clean α-Al2O3(0001), surface O atom (bonded to 2 Al, and to Ta of the adsorbate; 0.3 Å above the adsorbate-free surface's top heavy atom) beside reacted Ta(NMe2)5 (split into C8H24N4Ta (on Al and O) and C2H6N (on Al)), surface coverage 0.73 nm⁻² | HSE06 ΔSCF on r2SCAN+rVV10 geometries (remark: its lab check passed, but had no case like this; other products may be lower) | O 1s binding energy (referenced to the vacuum level of the adsorbate-free surface, calibrated to one measured line): 535.80 eV | O 1s core-level shift with respect to the substrate line: 0.57 eV
(0001) surface of β-Si3N4 with NH2 and NH coverages of 6.0 and 6.0 nm⁻², O atom (in C6O6W; bonded to C; 5.8 Å above the adsorbate-free surface's top heavy atom) of reacted W(CO)6 (turned into C6H2NO6W (with NH2 from the slab, on Si)), surface coverage 0.67 nm⁻² | PBEsol ΔSCF on r2SCAN+rVV10 geometries (remark: its lab check passed, but had no case like this; other products may be lower) | O 1s binding energy (referenced to the vacuum level of the adsorbate-free surface, calibrated to one measured line): 536.72 eV
(101) surface of α-cristobalite SiO2 bearing 2.4 trimethylsiloxy and 2.4 OH groups per square nanometer, O atom (in O3; bonded to 2 O) of reacted O3 (turned into CH3O3 (with CH3 from the slab, on Si)), surface coverage 0.61 nm⁻² | PBEsol ΔSCF on r2SCAN+rVV10 geometries (remark: its lab check passed, but had no case like this; one of several forms of this termination; other products may be lower; less sure, as electrons probably drifted into a level that the hole pulls down) | O 1s binding energy (referenced to the vacuum level of the adsorbate-free surface, calibrated to one measured line): 539.84 eV | O 1s core-level shift with respect to the substrate line: 2.61 eV
Si(100)-(2×1), with one F on each dimer atom, O atom (in C2H4O2; bonded to C, and to Si of the surface) of reacted acetic acid (inserted into a surface Si-Si bond), coverage 0.85 per nm² | r2SCAN ΔSCF on r2SCAN+rVV10 geometries (remark: other products may be lower) | O 1s binding energy (referenced to the vacuum level of the adsorbate-free surface, calibrated to one measured line): 538.02 eV